Calculated properties

Formula & Case & Theory & Remark & Result \\
\hline
dissociation of adsorbed CH$_3$CH$_2$OH into adsorbed CH$_2$CH$_2$OH and H on CH$_2$CHCH$_2$-precovered Mo(110) (2.7 CH$_2$CHCH$_2$ per nm²) & periodic surface cell of 1.12 square nanometres & optB88-vdW//rev-vdW-DF2 & the same calculation in rev-vdW-DF2 missed its lab check on clean surfaces' barriers & activation barrier from the adsorbed reactant 0.77 eV; reverse activation barrier from the separately adsorbed products 1.05 eV; energy of the transition state less that on the clean surface, both relative to the gas 0.25 eV \\
the reaction Ir(CH2CHCH2)* → Ir(CH2CCH2)* + H* on Ir(111) precovered with 5.8 N per nm² & 1.03 nm² cell & r2SCAN+rVV10//rev-vdW-DF2 & the same calculation in rev-vdW-DF2 missed its lab check on clean surfaces' barriers; the barrier may be too low, as DFT didn't follow the whole path; DFT didn't follow the whole path & activation barrier from the adsorbed reactant 1.69 eV; reverse activation barrier from the separately adsorbed products 0.51 eV \\
RuCl₂(CO)₃(a) → RuCl₂(CO)₂(a) + CO(a) on Ru(0001) precovered with 3.9 × 10¹⁴ C₂H₅/cm² & cell cross-section 1.02 nm^2 & rev-vdW-DF2 & this method missed its lab check on clean surfaces' barriers & activation barrier from the adsorbed reactant 0.46 eV; energy of the transition state relative to the gas-phase reactant -3.82 eV; energy of the transition state less that on the clean surface, both relative to the gas 0.82 eV \\
CF$_3$C(O)$_2$CC(CF$_3$)O* dissociation into CC(CF$_3$)O* and CF$_3$C(O)O* on Rh(100) & - & optB88-vdW//rev-vdW-DF2 & the same calculation in rev-vdW-DF2 missed its lab check & activation barrier from the adsorbed reactant 0.64 eV \\